Computed values

Compound	Case	Functional	Remark	qB(reacting Mo, TS) from Bader charge analysis [e]	qB(reacting C, TS) from Bader charge analysis [e]	qB(reacting H, TS) from Bader charge analysis [e]
clean molybdenum (110) surface	reaction Ru(cymene)(chd) → C16H21Ru* + H* (by C-H scission; Ru(cymene)(chd) = (1,3-cyclohexadiene)(p-cymene)ruthenium), supercell area of 1.12 nm²	r2SCAN+rVV10	crowded by its periodic images	0.36	-0.04	-0.29